{"compound": "MnNi2Ac3O9", "space_group": "P-3m1", "method": "r2SCAN+U", "3d-projected electron count per Ni site in the occupied bands": 8.1, "occupied Ni 3d band center relative to the Fermi level [eV]": -3.73, "3d-projected electron count per Mn site in the occupied bands": 4.8, "occupied Mn 3d band center relative to the Fermi level [eV]": -4.51, "6d-projected electron count per Ac site in the occupied bands": 1.0, "occupied Ac 6d band center relative to the Fermi level [eV]": -3.47}